Computed values

ordered Sn₀.₁Si₀.₉ in I4̄m2, ε_[001] = -0.5%, uniaxial by DFT-PBEsol → lattice parameter a 3.923 Å, lattice parameter c 27.61 Å, density 2.902 g cm⁻³, average nearest-neighbor distance 2.382 Å, shortest center-to-vertex distance in the Si coordination polyhedron 2.359 Å, longest Si bond length in the first coordination shell 2.533 Å
ZnSiN₂ in P3m1, ε_[0001] = +1%, uniaxial by DFT-PBE → lattice parameter a 3.071 Å, lattice parameter c 5.318 Å, density 4.646 g cm⁻³, average nearest-neighbor distance 1.798 Å, shortest center-to-vertex distance in the Si coordination polyhedron 1.667 Å, longest Si bond length in the first coordination shell 1.667 Å
Hf2Ti2NbN5 in R3m by DFT-PBE → lattice parameter a 3.115 Å, lattice parameter c 38.14 Å, density 9.566 g cm⁻³, average nearest-neighbor distance 2.190 Å
Ta2Nb4C3 in P-3m1 by DFT-PBE → lattice parameter a 3.131 Å, lattice parameter c 14.95 Å, density 10.07 g cm⁻³, average nearest-neighbor distance 2.196 Å, shortest center-to-vertex distance in the Ta coordination polyhedron 2.194 Å, longest Ta bond length in the first coordination shell 2.194 Å